* Y2GaVO7 (space group Cm, No. 8), -2.25% uniaxial strain along [010]: DFT-PBEsol (remark: doubtful) hole effective mass (harmonic mean over directions) 4.259 m_e
* GeSi13 (space group R3m, No. 160): PBE+D2 hole effective mass (harmonic mean over directions) 0.221 m_e
* GeSi3O8 (space group P-4, No. 81), +0.8% biaxial strain in the (001) plane: DFT-PBE (remark: doubtful) hole effective mass (harmonic mean over directions) 5.203 m_e
* ReSSe (space group P-1, No. 2), -2% biaxial strain in the (001) plane: PBE+D3(BJ) hole effective mass (harmonic mean over directions) 0.952 m_e, ΔE vs. the undeformed cell 13.60 meV atom⁻¹, mean in-plane stress (negative in compression) -5.813 GPa
* tetragonal TlInTe2 (space group I4/mcm, No. 140), +4.5% shear strain between [100] and [001]: DFT-PBE hole effective mass (harmonic mean over directions) 0.436 m_e, ΔE vs. the undeformed cell 2.306 meV atom⁻¹, τ 0.476 GPa
* InGaO3 (space group Cm, No. 8), +3% uniaxial strain along [001], other dimensions held: DFT (LDA) (remark: doubtful) hole effective mass (harmonic mean over directions) 2.646 m_e
* TiPI (space group P3m1, No. 156): PBE+D3(BJ) hole effective mass (harmonic mean over directions) 0.399 m_e, Hill-averaged shear modulus GH 28.33 GPa, modulus of elasticity (Hill average) 67.59 GPa, C11 105.8 GPa, C12 20.98 GPa
* rutile SnO2 (space group P42/mnm): DFT-PBE hole effective mass (harmonic mean over directions) 1.455 m_e